We ran DFT-PBEsol on CuNi (space group P6̄m2) (remark: doubtful) and found that its volume per atom is 10.9 Å³ per atom. When CoGe₂Mn₂Ni (space group P6̄m2) ((0001) plane strained biaxially by -0.5%) is calculated with DFT-PBEsol, the εzz (z normal to the (0001) plane) is 0.308 %. When CaS₄Zn₃ (space group Amm2) is calculated with MACE-MPA-0 (machine-learned potential), the heat of formation is -0.99 eV per atom. When IMgPZn (space group P3m1) ((0001) plane strained biaxially by -0.8%) is calculated with hybrid DFT (HSE06), the theoretical smallest direct gap is 1.759 eV. When AlBAs2 (space group R3m) (+3% uniaxial strain along [0001]) is calculated with DFT (LDA), the strain averaged over the two transverse directions is -0.567 %. We ran rVV10 on Ge₂In₂Te₅ (space group P3̄m1) and found that its mass density is 6.068 g/cc, its average nearest-neighbor distance is 2.982 Å, its a-axis lattice constant is 4.335 Å, its c-axis lattice parameter is 17.03 Å and its ⟨dNN⟩ (In site, 3-fold coordination) is 2.928 Å. We ran DFT (r2SCAN) on Ca₃Ge₈La (space group P4̄m2) and found that its a-axis lattice constant is 4.531 Å, its c-axis lattice parameter is 13.85 Å, its mass density is 4.907 g/cc, its average nearest-neighbor distance is 2.672 Å, its minimum first-shell coordination distance d_min of Ca is 3.170 Å and its distance from calcium to the furthest atom in its first coordination sphere is 3.425 Å. We ran WC on Cd₃SeTe₂ (space group Imm2) ((010) plane strained biaxially by +1.5%) and found that its electron effective mass m* is 0.05 m_0. We ran DFT-PBEsol on AlBaHSi (space group P3m1) ((101̄0) plane strained biaxially by +2%) and found that its c-axis lattice parameter is 5.187 Å, its mass density is 3.818 g/cc, its average nearest-neighbor distance is 2.148 Å, its minimum first-shell coordination distance d_min of H is 1.756 Å, its distance from hydrogen to the furthest atom in its first coordination sphere is 1.756 Å and its εzz (z normal to the (101̄0) plane) is -1.024 %. We ran MACE-MPA-0 (machine-learned potential) on CoNi₄Si₁₀ (space group C2/m) ((001) plane strained biaxially by +1%) and found that its volume per atom is 13.4 Å³ per atom. We ran LDA (VWN) on Ni3Pb2 (space group R-3m) and found that its N(E) within ~0.2 eV of EF is 0.710 states/eV per atom. When CaO₆SrTi₂ (space group I4̄2m) is calculated with DFT-PBEsol, the theoretical Eg is 2.26 eV. When HfPtS₄ (space group P2/m) is calculated with GW (G0W0 from PBE), the theoretical Eg is 1.40 eV. We ran DFT-PBEsol on Cd3MgZn2O6 (space group P31m) and found that its G_VRH is 25.80 GPa, its VRH Young's modulus is 71.94 GPa, its c11 is 141.3 GPa, its c12 is 89.52 GPa and its c13 is 94.52 GPa. When AlAsIn₂Sb₂ (space group Imm2) is calculated with PBE+D4, the volume per atom is 30.7 Å³ per atom. When O₆TeW (space group P4cc) (pressure: 2.5 GPa) is calculated with DFT-PBEsol, the a-axis lattice constant is 5.213 Å, the c-axis lattice parameter is 7.622 Å, the mass density is 6.534 g/cc, the average nearest-neighbor distance is 1.870 Å and the ⟨dNN⟩ (Te site, 5-fold coordination) is 1.899 Å.